DFT results

Crystal & Space group & Case & Functional & Remark & Electronic density of states near the Fermi level (within about 0.2 eV) [states/eV per atom] \\
\hline
La4Te3S & R-3m & - & r²SCAN+rVV10 & - & 0.591 \\
Co2AuCu3Sn6 (11-20) & P312 & 7.0 Å film & r²SCAN & - & 0.447 \\
V9Ir (010) & C2/m & 8.4 Å film & BEEF-vdW & - & 1.249 \\
BaNiGa3 (100) & I4mm & 8.8 Å film & r²SCAN & doubtful & 0.579 \\